Crystal	Space group	Case	Theory	Remark	Result
a-In-Ga-O (cation ratio In:Ga = 1:2)	-	In atom (bonded to 5 O at 2.00 to 2.36 Å), defect-free, quenched sample 6	DFT (r2SCAN)	such values missed their lab check, which had only other elements; a learned potential made the glass	C_Q (e²qQ/h) of ¹¹⁵In -299 MHz; asymmetry parameter η of the electric field gradient tensor 0.45
amorphous SiO2 surface with an OH density of 4.1 nm⁻²	-	etch step (*O)3SiF + HF(g) + NH3(g) → (*O)2SiF2 + *OH + NH3(g) (HF breaking the Si-O back bond, with NH3 as the proton's relay), at a site where one Si atom starts bonded to F at 1.59, O at 1.60, O at 1.63, O at 1.63 Å, 1.45 nm² cell	ωB97M-V//r2SCAN+rVV10	not checked against measurements; one patch of a glass that a learned potential made; one site of one small amorphous model; the reference surface relaxed to a lower form; the surface is metastable, as it has a lower form	overall reaction energy, separated reactants to separated products -1.01 eV; reaction energy from the separated reactants to the separated products, at the best site found -1.61 eV; ΔE_rxn (separated reactants → adsorbed products, before desorption) -1.71 eV
inward diffusion of N at the Mo(111) surface	-	the most weakly bound atom of an adsorbed layer of 9.7 N atoms/nm² (5 per cell), with the others left on the surface, from its most stable site on the surface to that up to 2.15 Å deep	r2SCAN+rVV10 + harmonic transition-state theory on rescaled rev-vdW-DF2 geometries and vibrations	not checked against measurements; the layer reconstructs the surface, and other reconstructions may be lower; a whole plane shifted sideways, so it may depend on the slab's size; rough, as the saddle is mainly a motion of other atoms; the saddle leads to a state with another adatom moved	rate constant at 200 °C expressed as log₁₀(k/s⁻¹) -10.5; rate constant at 300 °C expressed as log₁₀(k/s⁻¹) -6.4; rate constant at 400 °C expressed as log₁₀(k/s⁻¹) -3.5
a-In-Zn-O (cation ratio In:Zn = 1:3)	-	O atom (bonded to 1 In and 3 Zn; 3.03 Å from the defect) at interstitial H (charge +1; as a hydroxyl; nearest metals Zn at 2.4 Å, In at 2.5 Å, Zn at 2.5 Å, In at 2.6 Å and Zn at 3.0 Å)	HSE06 on r2SCAN geometries	such values missed their lab check; a learned potential made the glass	electric quadrupole coupling constant C_Q of the O-17 nucleus -2.11 MHz
gas-phase unimolecular decomposition of the Nb(CF3)Cl4 cation to the NbCl4 cation and neutral CF3	-	-	ωB97M-V//ωB97X-D3(BJ)	not checked against measurements	energy change on dissociation at 0 K 0.21 eV
the reaction CH3CHCH2* → CH3CHCH* + H* on Al/Cu-terminated θ-CuAl2(101)	-	-	r2SCAN+rVV10//rev-vdW-DF2	the same calculation in rev-vdW-DF2 missed its lab check	activation energy from the adsorbed reactant 0.87 eV; saddle-point energy with respect to the gaseous reactant 0.38 eV
decomposition of adsorbed Ir(hfac)(CO) to adsorbed Ir(CO) and adsorbed hexafluoroacetylacetonate on Ir(100)	-	hfac: hexafluoroacetylacetonate	harmonic transition-state theory on optB88-vdW//rev-vdW-DF2	the same calculation in rev-vdW-DF2 missed its lab check on barriers; the barrier may be too low, as DFT didn't follow the whole path	log10 of the reverse rate constant in s⁻¹ at 300 °C, per site at unit coverages 5.9
corundum (aluminum oxide)	-	Ga_Al–Y_Al complex, charge +1, spin 1/2, about C1 symmetry, nucleus: O with 3 Al at 1.87 to 2.00 Å, with the most spin	PBEsol on HSE06 geometries	-	¹⁷O Fermi contact term -21.7 MHz; ¹⁷O anisotropic HFCC A_aniso (A∥ = A_iso + 2A_aniso) -77.0 MHz; ¹⁷O CQ -7.28 MHz; site spin magnetisation (Voronoi-cell integration) 0.487 electrons
H-terminated Ge(100)-(2×1) (one H per dimer atom)	-	etch step (*Ge)2GeBr2 → the surface without it + GeBr2(g) (GeBr2 leaving; once the site has reacted with 1 HBr), 1.28 nm² cell	HSE06-D3(BJ)//r2SCAN+rVV10 with a ωB97M-V cluster correction	r2SCAN+rVV10 missed its lab check on barriers; a lower path may exist; no saddle was found	activation energy barrier 2.91 eV
gaseous ClCO	-	name: chloroformyl radical	binary-encounter-Bethe (BEB) theory on G0W0 levels//ωB97X-D3(BJ)	not checked against measurements	ionization rate constant Kiz for Maxwellian electrons at Te = 2 eV 8e-17 m³/s; ionization rate constant Kiz for Maxwellian electrons at Te = 3 eV 8e-16 m³/s; ionization rate constant Kiz for Maxwellian electrons at Te = 5 eV 6.2e-15 m³/s; ionization rate constant Kiz for Maxwellian electrons at Te = 10 eV 3.7e-14 m³/s
lone Hf ad-atom directly on NiAl(110), with no layer in between	-	-	RPBE	the same calculation in r2SCAN+rVV10 missed its lab check on metal adatoms	Ead, free-atom reference (negative for exothermic adsorption) -4.314 eV
W (tungsten)	Im-3m	Ar_i, under 1 bar of Ar, if no compound forms	r2SCAN+rVV10 on rescaled r2SCAN geometries	not checked against measurements; the small cell strains the interstitial, raising its energy	base-10 logarithm of the solid solubility of argon at 100 °C in atoms per matrix atom -214.3; base-10 logarithm of the solid solubility of argon at 400 °C in atoms per matrix atom -121.8; base-10 logarithm of the solid solubility of argon at 800 °C in atoms per matrix atom -78.9